{"compound": "Co₄Sn₆Y", "space_group": "I-42m, no. 121", "method": "MACE-MPA-0 (machine-learned potential)", "shear modulus (Hill average) [GPa]": 46.26, "Young's modulus (Hill average) [GPa]": 120.3, "elastic constant C11 [GPa]": 182.7, "elastic constant C12 [GPa]": 47.96, "elastic constant C13 [GPa]": 67.78, "elastic constant C33 [GPa]": 170.2}
{"compound": "fergusonite GdO₄Ta", "space_group": "C2/c, no. 15", "system": "Al_Ta center, 1/4 substitution", "method": "DFT-PBEsol", "net spin moment of the cell [μB]": 26, "largest spin moment on one atom [μB]": 6.856}
{"compound": "Fe₄RuV₅", "space_group": "P4/mmm, no. 123", "method": "DFT-PBEsol", "lattice constant a [Å]": 2.879, "lattice constant c [Å]": 14.24, "density [g/cm³]": 8.145, "mean distance to the nearest neighbour [Å]": 2.469, "shortest distance between two atoms [Å]": 2.448}
{"compound": "LaPt₄Si₄Th", "space_group": "C2/m, no. 12", "system": "Al_Si center (site 2 of 2), 1/12 substitution", "method": "PET-OMat-S (machine-learned potential)", "substitution energy [eV]": 0.0}
{"compound": "Ti4C3O", "space_group": "Cmmm", "system": "neutral C vacancy (site 1 of 2), 32-atom cell, from the pure elements", "method": "r2SCAN+D3(BJ)", "defect formation energy [eV]": 2.4}
{"compound": "Ge₃Nb₃Ti₂", "space_group": "P6₃/mcm, no. 193", "system": "vanadium substituting for Ti, 1/8 substitution", "method": "DFT (r2SCAN)", "lattice constant a [Å]": 7.609, "mean distance from the doped site to its 8 nearest neighbours [Å]": 2.603}
{"compound": "GaMg₂(10-10) slab", "space_group": "P-62m, no. 189", "system": "9.4 Å slab", "method": "DFT (r2SCAN)", "calculated band gap [eV]": 0.0}
{"compound": "NbRb₃SSeTe₂", "space_group": "Cm, no. 8", "method": "r2SCAN+rVV10", "volume [Å³ per atom]": 38}
{"compound": "BiNbO4", "space_group": "P-1", "system": "Sr substituting for Bi (6-fold site), 25% Sr", "method": "DFT-PBEsol", "remark": "doubtful: the moment doesn't fit the electron count, so bands are partly filled on this k-mesh", "net spin moment of the cell [μB]": 0.556, "largest spin moment on one atom [μB]": 0.077}
{"compound": "Se₂TaTe₂Zr", "space_group": "P-3m1, no. 164", "method": "optB88-vdW", "density of states within about 0.4 eV of the Fermi level [states/eV per atom]": 0.399}
{"compound": "NTiW(1 1 0) slab", "space_group": "I4₁md, no. 109", "system": "6.0 Å slab", "method": "DFT (r2SCAN)", "work function [eV]": 3.6}
{"compound": "Zr4FeNiAs2", "space_group": "Pm", "method": "BEEF-vdW", "density of states within about 0.4 eV of the Fermi level [states/eV per atom]": 0.817}
{"compound": "Pd₂Zn₂Zr", "system": "slab cut parallel to the (100) plane, thickness t ≈ 11 Å (ordered-cell indices), Au substitution at the outermost Pd sites", "method": "TM", "density of states within about 0.2 eV of the Fermi level [states/eV per atom]": 0.694}
{"compound": "Ba₄S₄SeTe₃", "space_group": "Cm, no. 8", "method": "r2SCAN+D3(BJ)", "mean distance from Se to its nearest neighbour [Å]": 2.262, "mean distance from Te to its nearest neighbour [Å]": 2.509}
{"compound": "Cd3ZnSn2O8", "space_group": "Pm", "system": "neutral Sn vacancy (site 1 of 2), 28-atom cell, from the pure elements", "method": "DFT-PBEsol", "defect formation energy [eV]": 10.6}
{"compound": "AlCuHfIr(1 1 0) slab", "space_group": "F-43m, no. 216", "system": "8.8 Å slab", "method": "vdW-DF-cx", "density of states within about 0.2 eV of the Fermi level [states/eV per atom]": 0.569}